Task: estimate the HSE06 result for Ru at the Zn position (Ru_Zn) in wurtzite zinc(II) oxide (P63mc) (charge +1, spin 5/2, about C3v symmetry, nucleus: Zn with 4 O at 1.95 to 2.01 Å, 3.3 Å from the atom with the most spin, mean of 6 alike) (remark: the isotropic part lacks core polarization).
Answer: zinc-67 hyperfine interaction along the principal axis of weakest coupling 0.16 MHz, middle ⁶⁷Zn A-tensor principal value (ordered by magnitude) -0.23 MHz and ⁶⁷Zn A-tensor principal value (largest by magnitude) 0.55 MHz